Calculated properties

1. (0 0 1) VCr2O6 surface (P42/mnm), d_slab = 17.1 Å: PBEsol largest local spin magnetic moment μ_spin 2.179 μ_B
2. InGa3Al2As6 (Pm): PBEsol conduction-band effective mass 0.04 m0
3. Al2Cu (C2/m), (100) surface, 15.9 Å film: PBEsol surface energy per unit area 1.27 J/m²
4. (11-20) Pt2NiCuAl5 surface (P3m1), d_slab = 6.1 Å: MACE-MPA-0 (machine-learned potential) surface energy per unit area 1.06 J/m²
5. MgCd4HgS6 (Cm): PBEsol conduction-band effective mass 0.12 m0
6. tungsten mononitride (WN) (P63mc), neutral nitrogen vacancy (V_N), supercell of 36 atoms: PBE mean outward relaxation of the nearest neighbours around the defect -0.104 angstrom, largest atomic shift in the host crystal 0.170 angstrom
7. WMoS2Te2 (Cm), sheet, 2 layers: rVV10 cleavage energy 0.43 J/m²
8. Na2Bi2SeS3 (Imm2): SevenNet-l3i5 (machine-learned potential) ΔHf -0.72 eV atom⁻¹
9. half-Heusler MgPtSb (F-43m), neutral Sb-on-Pt antisite, 24-atom cell: LAK average DOS within approximately ±0.4 eV of the Fermi level 0.260 states/eV per atom
10. ZrTe2 (P-3m1), neutral Te interstitial, 27-atom cell, Te-rich: PBE+D3(BJ) E_f 2.73 eV
11. TaNbO5 (Pmm2): HSE06 calculated width of the largest electronic gap close to EF 3.370 eV, calculated energy separation between the highest filled and lowest empty states 3.370 eV
12. (11-20) Zn2SeTe surface (R3m), d_slab = 4.2 Å: PBE surface energy per unit area 0.18 J/m²